A vacancy of Zr in ZrSiO4 (I41/amd) (net spin 0 μB at charge -2 and 1 μB at charge -3) was studied in HSE06 (remark: a lower electronic state was found; one charge is never the lowest (negative U); the carrier changes its orbital on the way; one vibration describes it poorly; from an extrapolated curve; such barriers missed their lab check, and real ones can be far lower), where its ΔEb for electron capture, q = -2 (classical, from potential energy curves along the configuration coordinate) equals 0.02 eV.
Within r2SCAN+rVV10, layered hexagonal (held flat) AlN with Mg on 12.5% of the cation sites and Hf on 12.5% of the cation sites, with the dopants filling whole columns along c (stress-free, Al36Mg6Hf6N48 cell) (remark: not checked against measurements) is found to have a unit-cell dimension a of 3.365 Å and a cell length c of 4.293 Å.
a Ga dangling bond (backed by three N) with Si in place of the Ga near the interface of Si3N4 on the polar faces of Al0.25Ga0.75N (0.6 Å into the Al0.25Ga0.75N from interface 1, the metal face, (0001), of Al0.25Ga0.75N against Si3N4) was studied in TASK (remark: one site in one model; shallow levels aren't counted; the defect moves or rebonds away from this site), where its energetically favoured charge state with EF at the top of the Al0.25Ga0.75N valence band equals 2 e and its stable charge state for the Fermi level at the Al0.25Ga0.75N conduction band minimum equals 0.00 e.
an O vacancy with 2 N in place of 2 O beside it near the interface of amorphous SiO2 on amorphous InGaZnO4 (model 2) (0.5 Å into the amorphous InGaZnO4 from interface 2) was studied in r2SCAN (remark: one site in one model; a metastable level in HSE06; the glass itself may hold the carrier; involves a charge at which two N have bonded as N2 or its anion; a nearby site is lower; a lower state of another sort isn't counted; the defect moves or rebonds away from this site; includes a wider rearrangement of the stack; an unsure charge correction; the same calculation in HSE06 missed its lab check), where its (+4/+3) charge transition level above the VBM of amorphous InGaZnO4 equals 0.87 eV and its (+3/+2) charge transition level above the VBM of amorphous InGaZnO4 equals 0.69 eV.
Within HSE06, Pt_In in indium(III) phosphide (InP) (in its lowest form at each charge) (remark: the spin is unsure) is found to have a charge-state +1 relaxation volume, Fermi level pinned to the valence band edge of -12.8 Å3, a relaxation volume in charge state +1 with the Fermi level at the conduction band minimum of 1.4 Å3, a min. slope of formation energy vs. (001) biaxial tensile strain across orientational variants of the defect, q = +1, EF = VBM of -15 meV/%, an upper bound over defect orientations of the formation energy change per unit tensile biaxial strain in the (001) plane, charge +1, Fermi level at VBM of 85 meV/%, a dE_f/dε for uniaxial stress ∥ [110] (ε > 0 in tension, q = +1, EF = E_VBM, min. over orientations) of -7 meV/% and an upper limit over orientations of the formation energy vs. tensile strain slope, uniaxial stress along [110], charge +1, Fermi energy at the valence band edge of 42 meV/%.
An ordered monolayer of the silanetriol C12H12O3Si (O-H* + R-Si(OH)3 → O-Si(OH)2R* + H2O, R = biphenyl-4-yl) on 4H-SiC(0001) with one OH on every top-layer Si atom (3.49 molecules per nm², 2 per cell) was studied in rev-vdW-DF2 (remark: this kind of calculation missed its lab check; on the hexagonally stacked one of this polytype's two terraces; the silanes aren't cross-linked), where its monolayer thickness d between the uppermost atoms of the uncoated substrate and of the molecules, neglecting H equals 8.5 Å.
Within rev-vdW-DF2, adsorbed O atom on O-precovered Mo(321), precoverage 10.8 × 10¹⁴ cm⁻² (1.67 nm² cell) is found to have a Bader charge on the adsorbate (net) of -1.04 e, an adsorption-induced work function change of -0.10 eV and a highest adsorbate normal-mode frequency (harmonic approximation) of 545 1/cm.
Within r2SCAN ΔSCF, a Zn atom (with a share of the trapped electrons; neighbours O at 1.98, 1.98 and 2.00 Å; nearest metal In at 2.82 Å; 3.89 Å from the defect) at interstitial H (charge -1; as a hydroxyl; nearest metals Zn at 2.4 Å, Zn at 2.7 Å, Zn at 2.7 Å, In at 2.8 Å and In at 2.9 Å) in amorphous In-Zn oxide (In:Zn = 1:3) (remark: not checked against measurements; a learned potential made the glass; it may ionize in a larger cell; metals trap two of the electrons, and in HSE06 such forms are almost never as stable as charge +1; includes a lasting rearrangement of the glass; without the cell's charged background, about 0.2 eV higher per unit of positive charge) is found to have a XPS chemical shift ΔEb of the Zn 2p level relative to its mean in the defect-free film of -0.22 eV.
Within r2SCAN on r2SCAN+rVV10 geometries, a surface Pd atom (bonded to 9 Pd, and to Co of the adsorbate; 0.1 Å above the adsorbate-free surface's top heavy atom; one of 2 alike) beside the adsorbed product of the step CoCp(CO)2 → Co(C5H5)(CO)* + CO* on clean Pd(111) (coverage 0.95 per nm²) (remark: may be in another magnetic state; the product may have lower forms) is found to have a Pd Bader charge (ground state) of -0.06 e, a Q_Bader of Pd (final state, incl. core-hole charge) of 0.12 e and an initial-state ΔBE(Pd 3d5/2) range across like atoms (max − min) of 0.08 eV.
gaseous RuI(CO)3 (name: tricarbonyliodoruthenium) was studied in binary-encounter-Bethe (BEB) theory on G0W0 levels//ωB97X-D3(BJ) (remark: not checked against measurements), where its total EI cross section (70 eV) equals 20.1 Å², its total EI cross section (100 eV) equals 19.6 Å², its total EI cross section (200 eV) equals 15.8 Å², its total EI cross section (500 eV) equals 9.49 Å² and its total EI cross section (1000 eV) equals 5.81 Å².
Within r2SCAN on HSE06 geometries, F on O's site next to Zr on Hf's site in HfO2 (Pca21) (charge 0, spin 1/2, on the O site with 3 Hf at a mean 2.10 Å, about C1 symmetry, nucleus: O with 3 Hf at 2.13 to 2.18 Å and 1 Zr at 2.19 Å, 2.19 Å from the atom with the most spin) (remark: the electron may be partly the host's own; in a test radical the isotropic part was over 25% off the all-electron value) is found to have an isotropic ¹⁷O HFCC of -7.92 MHz and an anisotropic ¹⁷O hyperfine coupling constant b (A∥ = a + 2b) of -6.51 MHz.
Fe_i in LiNbO3-type lithium tantalate was studied in r2SCAN, where its distance between Fe and its nearest neighbor O in the +6 charge state equals 1.85 Å, its distance between Fe and its nearest neighbor O in the 0 charge state equals 2.11 Å and its distance between Fe and its nearest neighbor O in the -2 charge state equals 1.85 Å.